Simulation summary

Q: What does harmonic transition-state theory on RPBE//rev-vdW-DF2 give for the reaction Ti(N(CH3)2)3(Cp)* + H* → Ti(N(CH3)2)2(Cp)* + HN(CH3)2* on Si-terminated C54-TiSi2(111) (remark: the saddle is only one stage's, and another may be higher; DFT didn't follow the whole path)?
A: The log10 of the forward rate constant in s⁻¹ (200 °C, per site at unit coverages) is 8.7, the log10 of the forward rate constant in s⁻¹ (300 °C, per site at unit coverages) is 9.6, the log10 of the forward rate constant in s⁻¹ (400 °C, per site at unit coverages) is 10.3 and the log10 of the backward rate constant in s⁻¹ (300 °C, per site at unit coverages) is 8.4.

Task: estimate the harmonic transition-state theory on rev-vdW-DF2 result for the MoOF₄* + Zn* → MoOF₃* + ZnF* step on the (110) surface of Mo (remark: this method missed its lab check on barriers; only an estimate, as no saddle converged; further bonds break past the saddle).
Answer: log10 of the forward rate constant in s⁻¹ (200 °C, per site at unit coverages) 8.7, log10 of the forward rate constant in s⁻¹ (300 °C, per site at unit coverages) 9.7, log10 of the forward rate constant in s⁻¹ (400 °C, per site at unit coverages) 10.3 and log10 of the backward rate constant in s⁻¹ (300 °C, per site at unit coverages) 6.5